Relaxed structures from a DFT study of the reaction IrCl* → Ir* + Cl* on Al/Ir-terminated IrAl(110) precovered with 6.8 Al(CH3) per nm²

They can include metastable forms and reference structures, such as a clean host or a free molecule. Learned potentials proposed many of the starting structures, and made any amorphous part.

A slab (Al39C7H21Ir32), relaxed in rev-vdW-DF2 with the first 32 atoms held:
99
Lattice="10.4141 0 0 -3.4714 9.8185 0 0 0 25" pbc="T T F"
Ir 0.868 1.227 6
Al 3.471 1.227 6
Ir 6.075 1.227 6
Al 8.678 1.227 6
Al 0 3.682 6
Ir 2.603 3.682 6
Al 5.207 3.682 6
Ir 7.81 3.682 6
Ir -0.868 6.136 6
Al 1.736 6.136 6
Ir 4.339 6.136 6
Al 6.943 6.136 6
Al -1.736 8.591 6
Ir 0.868 8.591 6
Al 3.471 8.591 6
Ir 6.075 8.591 6
Al 0 0 8.126
Ir 2.603 0 8.126
Al 5.207 0 8.126
Ir 7.81 0 8.126
Ir -0.868 2.455 8.126
Al 1.736 2.455 8.126
Ir 4.339 2.455 8.126
Al 6.943 2.455 8.126
Al -1.736 4.909 8.126
Ir 0.868 4.909 8.126
Al 3.471 4.909 8.126
Ir 6.075 4.909 8.126
Ir -2.603 7.364 8.126
Al 0 7.364 8.126
Ir 2.603 7.364 8.126
Al 5.207 7.364 8.126
Al 8.68 1.226 10.236
Al 0.002 3.681 10.239
Al 5.211 3.686 10.237
Al 1.737 6.135 10.235
Al 6.94 6.139 10.224
Al -1.738 8.586 10.238
Al 3.47 8.592 10.239
Ir 0.871 1.23 10.28
Al 3.471 1.228 10.252
Ir 6.075 1.229 10.278
Ir 2.603 3.677 10.28
Ir 7.84 3.666 10.256
Ir -0.843 6.114 10.257
Ir 4.318 6.163 10.257
Ir 0.866 8.59 10.278
Ir 6.043 8.602 10.258
Al 3.507 4.906 12.344
Ir 6.055 4.876 12.331
Ir -2.578 7.396 12.335
Al -3.459 9.788 12.346
Al 5.184 0.016 12.351
Al 1.727 2.461 12.385
Al 6.957 2.461 12.375
Al 8.594 4.969 12.393
Al -0.002 7.348 12.379
Ir 2.607 0.004 12.509
Ir -0.87 2.459 12.483
Ir 4.338 2.453 12.512
Ir 0.861 4.907 12.48
Al 5.277 7.314 12.463
Ir 2.614 7.362 12.475
Ir 4.341 9.806 12.476
Al 8.852 1.098 14.397
Al 3.388 1.289 14.44
Al -0.197 3.821 14.407
Al 5.395 3.809 14.364
Al 1.923 6.004 14.394
Al -1.8 8.389 14.366
Al 3.278 8.723 14.397
C 9.224 0.787 16.311
C 5.771 3.847 16.298
C -0.583 4.102 16.32
C 2.356 5.718 16.3
C -1.719 8.071 16.308
C 2.779 9.057 16.28
C 3.086 1.479 16.378
H 6.203 0.321 16.482
H 6.608 4.541 16.477
H 2.379 4.642 16.532
H -0.629 5.18 16.541
H 3.343 6.141 16.546
H 1.789 8.63 16.504
H 5.788 9.526 16.529
H -0.224 1.224 16.607
H 2.002 1.481 16.582
H 8.86 3.662 16.592
H -2.306 7.172 16.554
H -0.68 7.893 16.635
H 6.059 2.856 16.689
H 3.508 2.41 16.779
H 3.516 0.641 16.947
H 4.916 4.197 16.896
H -2.107 8.908 16.907
H 8.456 1.228 16.966
H 0.177 3.662 16.983
H 1.622 6.181 16.978
H 3.491 8.623 16.999
